Calculated properties

formula	case	theory	remark	peak absorption cross section at the oxygen K edge (1st peak out of 2) [Mb]	O K-edge XAS peak cross-section (peak 2 of 2) [Mb]
InGaZnO₄ with an amorphous structure	O atom (neighbours Ga at 1.85 Å (which has 4 O), Ga at 1.96 Å (5 O), In at 2.16 Å (5 O)), defect-free, melt-quenched sample 1, broadened by 1 eV, energy scale aligned to the experimental peak of ZnO	LAK with a full core hole on r2SCAN geometries	not checked against measurements; a learned potential made the glass	1.25	0.43